{"compound": "magnesium cadmium sulfide (Mg2Cd3S5)", "space_group": "Imm2", "system": "neutral Cd_Mg center, 30-atom simulation cell, with respect to the elemental phases", "method": "DFT-HSE06", "remark": "doubtful: it includes the strain energy of another functional's geometry", "formation enthalpy [eV]": 1.62}
{"compound": "cadmium zinc oxide (CdZnO2)", "space_group": "Cmmm", "system": "neutral F_i center, 32-atom simulation cell, with respect to the elemental phases", "method": "DFT-r2SCAN", "formation enthalpy [eV]": -1.49}
{"compound": "In-Au-Cu-Bi compound InAuCuBi", "space_group": "P3m1", "system": "neutral V_In center, 36-atom simulation cell, with respect to the elemental phases", "method": "DFT-HSE06", "remark": "doubtful: it includes the strain energy of another functional's geometry", "formation enthalpy [eV]": 1.36}
{"compound": "Mg2RhBiO6", "space_group": "R3", "system": "neutral Bi-on-Mg antisite (site 2 of 2), 40-atom cell, from the pure elements", "method": "DFT-PBEsol", "formation enthalpy [eV]": 3.90}
{"compound": "Ga6P2As3Sb", "space_group": "Pmm2", "system": "neutral V_As center (site 2 of 2), 24-atom simulation cell, with respect to the elemental phases", "method": "PET-MAD-S 1.6 (machine-learned potential)", "formation enthalpy [eV]": 3.40}
{"compound": "InGa4AlSb6", "space_group": "P2", "system": "neutral Sb vacancy (next to 4 Ga), 24-atom cell, from the pure elements", "method": "DFT-HSE06", "remark": "doubtful: it includes the strain energy of another functional's geometry", "formation enthalpy [eV]": 3.21}
{"compound": "CaSr2SbBr3", "space_group": "P4/mmm", "system": "neutral Sr_Ca center, 28-atom simulation cell, with respect to the elemental phases", "method": "MACE-MPA-0 (machine-learned potential)", "formation enthalpy [eV]": -0.23}
{"compound": "TiNi2Al", "space_group": "P63/mmc", "system": "neutral Ti vacancy, 32-atom cell, from the pure elements", "method": "mBEEF", "remark": "doubtful: it includes the strain energy of another functional's geometry", "formation enthalpy [eV]": 4.22}
{"compound": "magnesium zinc selenide (MgZn2Se3)", "space_group": "I-4m2", "system": "neutral V_Se center (next to 4 Zn), 30-atom simulation cell, with respect to the elemental phases", "method": "MACE-MPA-0 (machine-learned potential)", "formation enthalpy [eV]": 3.59}
{"compound": "Ti-Ta-W-Ru compound TiTaWRu", "space_group": "P4mm", "system": "neutral V_Ti center, 32-atom simulation cell, with respect to the elemental phases", "method": "r²SCAN+SOC", "remark": "doubtful: it includes the strain energy of another functional's geometry", "formation enthalpy [eV]": 4.73}
{"compound": "Sc2TaRh9", "space_group": "P4/mmm", "system": "neutral Rh vacancy (site 1 of 4), 48-atom cell, from the pure elements", "method": "DFT-r2SCAN", "formation enthalpy [eV]": 2.51}
{"compound": "SnHf4AsN2", "space_group": "P-6m2", "system": "neutral Hf_Sn center, 32-atom simulation cell, with respect to the elemental phases", "method": "DFT-r2SCAN", "remark": "doubtful", "formation enthalpy [eV]": 0.48}
{"compound": "rubidium strontium calcium arsenide (Rb2SrCaAs2)", "space_group": "P-4m2", "system": "neutral V_Sr center, 24-atom simulation cell, with respect to the elemental phases", "method": "DFT (LDA)", "remark": "doubtful: it includes the strain energy of another functional's geometry", "formation enthalpy [eV]": 4.46}
{"compound": "PdTe", "space_group": "R3m", "system": "neutral Pd interstitial, 30-atom cell, Te-rich", "method": "DFT-PBEsol", "formation enthalpy [eV]": 0.86}
{"compound": "tantalum tin sulfide (TaSn3S8)", "space_group": "P2/m", "system": "neutral V_S center (site 4 of 4), 24-atom simulation cell, with respect to the elemental phases", "method": "rVV10", "formation enthalpy [eV]": 1.73}
{"compound": "Mg-Ag-Ga compound MgAg3Ga3", "space_group": "R-3", "system": "neutral Ag_Mg center, 28-atom simulation cell, with respect to the elemental phases", "method": "DFT-r2SCAN", "formation enthalpy [eV]": 0.60}
{"compound": "Ir2RhNiAl4", "space_group": "P4mm", "system": "neutral Al vacancy (next to 6 Al, 4 Ir and 4 Ni), 32-atom cell, from the pure elements", "method": "TM", "remark": "doubtful: it includes the strain energy of another functional's geometry", "formation enthalpy [eV]": 2.60}
{"compound": "strontium rhodium bismuth antimonide (Sr2Rh4BiSb3)", "space_group": "C222", "system": "neutral V_Sr center, 30-atom simulation cell, with respect to the elemental phases", "method": "DFT-HSE06", "remark": "doubtful: it includes the strain energy of another functional's geometry", "formation enthalpy [eV]": 3.58}
{"compound": "Ba-Pd-Ag compound Ba6PdAg5", "space_group": "C2/m", "system": "neutral V_Ag center (next to 4 Ag, 8 Ba and 2 Pd), 36-atom simulation cell, with respect to the elemental phases", "method": "DFT-PBEsol", "formation enthalpy [eV]": 0.38}
{"compound": "Mo-Ru-Al compound MoRu4Al3", "space_group": "P4/mmm", "system": "neutral Al_Ru center, 32-atom simulation cell, with respect to the elemental phases", "method": "DFT-PBEsol", "formation enthalpy [eV]": 0.82}
{"compound": "Sc-Zr-Ga compound Sc2ZrGa9", "space_group": "P4/mmm", "system": "neutral C_i center, 48-atom simulation cell, with respect to the elemental phases", "method": "DFT (LDA)", "remark": "doubtful: it includes the strain energy of another functional's geometry", "formation enthalpy [eV]": 1.93}
{"compound": "Ge13C", "space_group": "I-4m2", "system": "neutral V_Ge center (site 6 of 7), 28-atom host supercell, C-rich regime", "method": "MACE-MPA-0 (machine-learned potential)", "formation enthalpy [eV]": 1.64}
{"compound": "Al5InN4As2", "space_group": "R3", "system": "neutral V_As center (next to 3 Al and 1 In), 48-atom simulation cell, with respect to the elemental phases", "method": "MACE-MPA-0 (machine-learned potential)", "formation enthalpy [eV]": 2.24}
{"compound": "Hf3Zr2S6Se4", "space_group": "P3m1", "system": "neutral O interstitial, 45-atom cell, from the pure elements", "method": "MACE-MPA-0+D3(BJ) (machine-learned potential)", "formation enthalpy [eV]": -2.24}